formula & case & method & remark & initial-state Zn 1s core-level shift (CLS) from the mean Zn binding energy in the defect-free film [eV] & Zn 1s binding energy shift in the initial-state approximation, relative to the same atom without the defect [eV] \\
\hline
amorphous InGaZnO4 (cooled at 270 K/ps) & Zn atom (bonded to 3 O; to 4 O without the defect; 1.98 Å from the defect) at an O vacancy (charge 0; the missing O was bonded to 2 In and 2 Zn; nearest metals In at 1.4 Å, Zn at 2.0 Å, Zn at 2.0 Å, Zn at 3.3 Å and Ga at 3.3 Å) & DFT-r2SCAN & not checked against measurements; a learned potential made the glass; the structure isn't a minimum in HSE06; includes a lasting rearrangement of the glass; with the core hole its sign may differ & 0.38 & 0.65 \\